We ran r2SCAN+rVV10 on NbF5/α-cristobalite SiO2(101), single-silanol density 4.9 nm⁻² (molecular adsorption, coverage 0.61 nm⁻²) and found that its deformation energy of the surface is 0.22 eV, its energy cost of distorting the adsorbate from its free geometry to its adsorbed geometry is 0.40 eV, its interaction energy of the strained adsorbate and surface in the distortion/interaction analysis is -1.85 eV, its nonlocal correlation contribution to the adsorption energy (dispersion) is -0.21 eV, its ΔZPE_ads is 0.02 eV and its largest harmonic wavenumber of the adsorbed species is 736 cm^-1.
When the NbCl5/Si(100) adsorption system, bare p(2×2) substrate with buckled dimers (molecular adsorption, coverage 0.85 nm⁻²) is calculated with r2SCAN+rVV10 (remark: the gap nearly closes, so it's sensitive to the cell and method; at best metastable, as a reacted form is lower in r2SCAN+rVV10), the deformation energy of the surface is 1.18 eV, the energy cost of distorting the adsorbate from its free geometry to its adsorbed geometry is 3.61 eV, the interaction energy of the strained adsorbate and surface in the distortion/interaction analysis is -7.52 eV, the nonlocal correlation contribution to the adsorption energy (dispersion) is -0.53 eV, the ΔZPE_ads is 0.01 eV and the largest harmonic wavenumber of the adsorbed species is 454 cm^-1.
We ran r2SCAN+rVV10 on ZrCl4(ads) on a-Al2O3, OH site density 7.2 /nm² (molecular adsorption, coverage 0.90 nm⁻²) (remark: one small patch, and a learned potential made the glass; the surface is metastable, as it has a lower form; a bond of the surface opens) and found that its deformation energy of the surface is 1.53 eV, its energy cost of distorting the adsorbate from its free geometry to its adsorbed geometry is 2.44 eV, its interaction energy of the strained adsorbate and surface in the distortion/interaction analysis is -6.60 eV, its nonlocal correlation contribution to the adsorption energy (dispersion) is -0.57 eV, its ΔZPE_ads is 0.03 eV and its largest harmonic wavenumber of the adsorbed species is 364 cm^-1.
We ran r2SCAN+rVV10 on SiH3Cl bound to hydroxylated monoclinic HfO2(-111), areal OH densities: terminal 2.3/nm², bridging 2.3/nm² (molecular adsorption, coverage 0.76 nm⁻²) (remark: partly dissociated, with a bond stretched by over 18%; at best metastable, as a reacted form is lower in r2SCAN+rVV10) and found that its deformation energy of the surface is 1.29 eV, its energy cost of distorting the adsorbate from its free geometry to its adsorbed geometry is 2.96 eV, its interaction energy of the strained adsorbate and surface in the distortion/interaction analysis is -5.73 eV, its nonlocal correlation contribution to the adsorption energy (dispersion) is -0.35 eV, its ΔZPE_ads is 0.09 eV and its largest harmonic wavenumber of the adsorbed species is 2316 cm^-1.
We ran r2SCAN+rVV10 on iPrOH adsorbed on Ge(100)-(2×1), with one Cl on each dimer atom (molecular adsorption, coverage 0.78 nm⁻²) and found that its deformation energy of the surface is 0.21 eV, its energy cost of distorting the adsorbate from its free geometry to its adsorbed geometry is 0.02 eV, its interaction energy of the strained adsorbate and surface in the distortion/interaction analysis is -0.64 eV and its nonlocal correlation contribution to the adsorption energy (dispersion) is -0.30 eV.
We ran r2SCAN+rVV10 on pyridine adsorbed on hydroxylated β-Ga2O3(010), with 5.8 terminal OH and 5.8 bridging OH per nm² (molecular adsorption, coverage 0.73 nm⁻²) and found that its deformation energy of the surface is 0.46 eV, its energy cost of distorting the adsorbate from its free geometry to its adsorbed geometry is 0.02 eV, its interaction energy of the strained adsorbate and surface in the distortion/interaction analysis is -1.87 eV and its nonlocal correlation contribution to the adsorption energy (dispersion) is -0.42 eV.
We ran r2SCAN+rVV10 on SiH2Cl2 on Mo(110) bearing a (2×1) half layer of O at threefold sites (molecular adsorption, coverage 0.89 nm⁻²) (remark: at best metastable, as a reacted form is lower in r2SCAN+rVV10) and found that its deformation energy of the surface is 0.01 eV, its energy cost of distorting the adsorbate from its free geometry to its adsorbed geometry is 0.01 eV, its interaction energy of the strained adsorbate and surface in the distortion/interaction analysis is -0.59 eV, its nonlocal correlation contribution to the adsorption energy (dispersion) is -0.38 eV, its ΔZPE_ads is 0.01 eV and its largest harmonic wavenumber of the adsorbed species is 2310 cm^-1.
We ran r2SCAN+rVV10 on H2S on clean Co(0001) (molecular adsorption, coverage 1.19 nm⁻²) (remark: at best metastable, as a reacted form is lower in r2SCAN+rVV10) and found that its deformation energy of the surface is 0.12 eV, its energy cost of distorting the adsorbate from its free geometry to its adsorbed geometry is 0.01 eV, its interaction energy of the strained adsorbate and surface in the distortion/interaction analysis is -1.03 eV, its nonlocal correlation contribution to the adsorption energy (dispersion) is -0.24 eV, its ΔZPE_ads is 0.08 eV and its largest harmonic wavenumber of the adsorbed species is 2482 cm^-1.
When atomically adsorbed chlorine on bare β-Si3N4(0001) (adsorbate surface density 0.67 × 10¹⁸ m⁻²) is calculated with r2SCAN+rVV10 (remark: the surface is metastable, as it has a lower form), the deformation energy of the surface is 1.07 eV, the interaction energy of the strained adsorbate and surface in the distortion/interaction analysis is -4.38 eV, the nonlocal correlation contribution to the adsorption energy (dispersion) is -0.12 eV, the ΔZPE_ads is 0.04 eV and the largest harmonic wavenumber of the adsorbed species is 628 cm^-1.
When Hf(MeCp)2Me(OMe) adsorbed on bare TiN(100) (coverage 0.56 per nm², intact) is calculated with r2SCAN+rVV10, the deformation energy of the surface is 0.13 eV, the energy cost of distorting the adsorbate from its free geometry to its adsorbed geometry is 0.39 eV, the interaction energy of the strained adsorbate and surface in the distortion/interaction analysis is -1.92 eV and the nonlocal correlation contribution to the adsorption energy (dispersion) is -0.95 eV.
We ran r2SCAN+rVV10 on C2H4 adsorption complex on hydroxylated wz-ZnO(10-10) (3.0 terminal OH/nm², 3.0 bridging OH/nm², 3.0 H2O/nm²) (molecular adsorption, coverage 0.75 nm⁻²) and found that its deformation energy of the surface is 0.01 eV, its energy cost of distorting the adsorbate from its free geometry to its adsorbed geometry is 0.00 eV, its interaction energy of the strained adsorbate and surface in the distortion/interaction analysis is -0.35 eV, its nonlocal correlation contribution to the adsorption energy (dispersion) is -0.17 eV, its ΔZPE_ads is 0.03 eV and its largest harmonic wavenumber of the adsorbed species is 3213 cm^-1.
We ran r2SCAN+rVV10 on AlMeCl2 adsorbed on bare Ru(0001) (molecular adsorption, coverage 0.99 nm⁻²) (remark: at best metastable, as a reacted form is lower in r2SCAN+rVV10) and found that its deformation energy of the surface is 0.10 eV, its energy cost of distorting the adsorbate from its free geometry to its adsorbed geometry is 1.66 eV, its interaction energy of the strained adsorbate and surface in the distortion/interaction analysis is -4.32 eV and its nonlocal correlation contribution to the adsorption energy (dispersion) is -0.55 eV.
When pyridine adsorbed on a free monolayer of MoS2, with one top S in 16 missing (coverage 0.72 per nm², intact) is calculated with r2SCAN+rVV10, the deformation energy of the surface is 0.00 eV, the energy cost of distorting the adsorbate from its free geometry to its adsorbed geometry is 0.00 eV, the interaction energy of the strained adsorbate and surface in the distortion/interaction analysis is -0.47 eV and the nonlocal correlation contribution to the adsorption energy (dispersion) is -0.32 eV.
When atomic H adsorbed on chlorinated rutile TiO2(110), with 2.6 terminal Cl and 2.6 bridging Cl per nm² (coverage 0.87 per nm²) is calculated with r2SCAN+rVV10 (remark: a self-trapped state could be lower; the gap nearly closes, so it's sensitive to the cell and method), the deformation energy of the surface is 1.43 eV, the interaction energy of the strained adsorbate and surface in the distortion/interaction analysis is -4.24 eV, the nonlocal correlation contribution to the adsorption energy (dispersion) is -0.04 eV, the ΔZPE_ads is 0.30 eV and the largest harmonic wavenumber of the adsorbed species is 3431 cm^-1.
We ran r2SCAN+rVV10 on SiMe(NMe2)3 adsorbed on bare Cu(111) (molecular adsorption, coverage 1.14 nm⁻²) and found that its deformation energy of the surface is 0.20 eV, its energy cost of distorting the adsorbate from its free geometry to its adsorbed geometry is 0.74 eV, its interaction energy of the strained adsorbate and surface in the distortion/interaction analysis is -1.91 eV and its nonlocal correlation contribution to the adsorption energy (dispersion) is -0.88 eV.
We ran r2SCAN+rVV10 on acetylacetone (enol) adsorbed on fluorinated bixbyite Y2O3(111), with 3.1 bridging F per nm² (molecular adsorption, coverage 0.52 nm⁻²) (remark: at best metastable, as a reacted form is lower in r2SCAN+rVV10) and found that its deformation energy of the surface is 1.30 eV, its energy cost of distorting the adsorbate from its free geometry to its adsorbed geometry is 2.23 eV, its interaction energy of the strained adsorbate and surface in the distortion/interaction analysis is -5.16 eV and its nonlocal correlation contribution to the adsorption energy (dispersion) is -0.49 eV.